DFT results

Pd9Mg2Sc in No. 123 / r2SCAN meta-GGA / volume-specific absorption cross-section σ_abs/V of a small sphere in H₂O (400–700 nm): 15 μm²/μm³ / volume-specific absorption cross-section σ_abs/V of a small sphere in H₂O (700–1350 nm): 7.0 μm²/μm³
RhMoV2 in No. 63 / r2SCAN meta-GGA / volume-specific absorption cross-section σ_abs/V of a small sphere in H₂O (400–700 nm): 8.2 μm²/μm³ / volume-specific absorption cross-section σ_abs/V of a small sphere in H₂O (700–1350 nm): 2.7 μm²/μm³
ZrY5P6 in No. 12 / r2SCAN meta-GGA / volume-specific absorption cross-section σ_abs/V of a small sphere in H₂O (400–700 nm): 12 μm²/μm³ / volume-specific absorption cross-section σ_abs/V of a small sphere in H₂O (700–1350 nm): 4.9 μm²/μm³
Y2Cu5Ga5 in Pmmm / r2SCAN meta-GGA / volume-specific absorption cross-section σ_abs/V of a small sphere in H₂O (400–700 nm): 15 μm²/μm³ / volume-specific absorption cross-section σ_abs/V of a small sphere in H₂O (700–1350 nm): 5.4 μm²/μm³
In3Ir5 in No. 65 / r2SCAN meta-GGA / volume-specific absorption cross-section σ_abs/V of a small sphere in H₂O (400–700 nm): 15 μm²/μm³ / volume-specific absorption cross-section σ_abs/V of a small sphere in H₂O (700–1350 nm): 3.9 μm²/μm³
MnRh4Zn3 in Pmmm / r2SCAN meta-GGA / volume-specific absorption cross-section σ_abs/V of a small sphere in H₂O (400–700 nm): 16 μm²/μm³ / volume-specific absorption cross-section σ_abs/V of a small sphere in H₂O (700–1350 nm): 6.2 μm²/μm³
CaPdZnSn2 in I-4m2 / r2SCAN meta-GGA / volume-specific absorption cross-section σ_abs/V of a small sphere in H₂O (400–700 nm): 15 μm²/μm³ / volume-specific absorption cross-section σ_abs/V of a small sphere in H₂O (700–1350 nm): 9.3 μm²/μm³
Sc2ZrNi4Ge2Si2 in Immm / r2SCAN meta-GGA / volume-specific absorption cross-section σ_abs/V of a small sphere in H₂O (400–700 nm): 15 μm²/μm³ / volume-specific absorption cross-section σ_abs/V of a small sphere in H₂O (700–1350 nm): 5.1 μm²/μm³
Cu5Pt6Nb in No. 65 / r2SCAN meta-GGA / volume-specific absorption cross-section σ_abs/V of a small sphere in H₂O (400–700 nm): 11 μm²/μm³ / volume-specific absorption cross-section σ_abs/V of a small sphere in H₂O (700–1350 nm): 3.9 μm²/μm³
Pt2ZrScLa2 in No. 72 / r2SCAN meta-GGA / volume-specific absorption cross-section σ_abs/V of a small sphere in H₂O (400–700 nm): 20 μm²/μm³ / volume-specific absorption cross-section σ_abs/V of a small sphere in H₂O (700–1350 nm): 6.4 μm²/μm³
GeSb4Te4 in P-3m1 / r2SCAN+rVV10 / volume-specific absorption cross-section σ_abs/V of a small sphere in H₂O (400–700 nm): 6.9 μm²/μm³ / volume-specific absorption cross-section σ_abs/V of a small sphere in H₂O (700–1350 nm): 1.6 μm²/μm³
AuBiAs2 in C2/m / r2SCAN meta-GGA / volume-specific absorption cross-section σ_abs/V of a small sphere in H₂O (400–700 nm): 14 μm²/μm³ / volume-specific absorption cross-section σ_abs/V of a small sphere in H₂O (700–1350 nm): 5.8 μm²/μm³
BiZr2P in No. 160 / r2SCAN meta-GGA / volume-specific absorption cross-section σ_abs/V of a small sphere in H₂O (400–700 nm): 13 μm²/μm³ / volume-specific absorption cross-section σ_abs/V of a small sphere in H₂O (700–1350 nm): 4.6 μm²/μm³
tetragonal Mo5Si3 in I4/mcm / r2SCAN meta-GGA / volume-specific absorption cross-section σ_abs/V of a small sphere in H₂O (400–700 nm): 11 μm²/μm³ / volume-specific absorption cross-section σ_abs/V of a small sphere in H₂O (700–1350 nm): 3.8 μm²/μm³
Sc6PSe2S3 in No. 12 / r2SCAN meta-GGA / volume-specific absorption cross-section σ_abs/V of a small sphere in H₂O (400–700 nm): 30 μm²/μm³ / volume-specific absorption cross-section σ_abs/V of a small sphere in H₂O (700–1350 nm): 12 μm²/μm³
La7Zn3 in C2/m / r2SCAN meta-GGA / volume-specific absorption cross-section σ_abs/V of a small sphere in H₂O (400–700 nm): 17 μm²/μm³ / volume-specific absorption cross-section σ_abs/V of a small sphere in H₂O (700–1350 nm): 3.6 μm²/μm³
ordered Ba0.5Sr0.5As3 in No. 8 / r2SCAN+rVV10 / volume-specific absorption cross-section σ_abs/V of a small sphere in H₂O (400–700 nm): 7.3 μm²/μm³ / volume-specific absorption cross-section σ_abs/V of a small sphere in H₂O (700–1350 nm): 2.2 μm²/μm³
Ca6Mg5Al in Immm / r2SCAN meta-GGA / volume-specific absorption cross-section σ_abs/V of a small sphere in H₂O (400–700 nm): 31 μm²/μm³ / volume-specific absorption cross-section σ_abs/V of a small sphere in H₂O (700–1350 nm): 8.2 μm²/μm³
Li4Tl3Sn in I4/mmm / r2SCAN meta-GGA / volume-specific absorption cross-section σ_abs/V of a small sphere in H₂O (400–700 nm): 9.5 μm²/μm³ / volume-specific absorption cross-section σ_abs/V of a small sphere in H₂O (700–1350 nm): 1.0 μm²/μm³
Ag5Pd6Ca in No. 71 / r2SCAN meta-GGA / volume-specific absorption cross-section σ_abs/V of a small sphere in H₂O (400–700 nm): 21 μm²/μm³ / volume-specific absorption cross-section σ_abs/V of a small sphere in H₂O (700–1350 nm): 7.7 μm²/μm³
In7AgMg4 in No. 12 / r2SCAN meta-GGA / volume-specific absorption cross-section σ_abs/V of a small sphere in H₂O (400–700 nm): 4.6 μm²/μm³ / volume-specific absorption cross-section σ_abs/V of a small sphere in H₂O (700–1350 nm): 1.5 μm²/μm³
Li2Sr3Tl in P-3m1 / r2SCAN meta-GGA / volume-specific absorption cross-section σ_abs/V of a small sphere in H₂O (400–700 nm): 44 μm²/μm³ / volume-specific absorption cross-section σ_abs/V of a small sphere in H₂O (700–1350 nm): 11 μm²/μm³
PdNiB in No. 43 / r2SCAN meta-GGA / volume-specific absorption cross-section σ_abs/V of a small sphere in H₂O (400–700 nm): 17 μm²/μm³ / volume-specific absorption cross-section σ_abs/V of a small sphere in H₂O (700–1350 nm): 5.4 μm²/μm³
La3PS2 in No. 71 / r2SCAN+rVV10 / volume-specific absorption cross-section σ_abs/V of a small sphere in H₂O (400–700 nm): 12 μm²/μm³ / volume-specific absorption cross-section σ_abs/V of a small sphere in H₂O (700–1350 nm): 32 μm²/μm³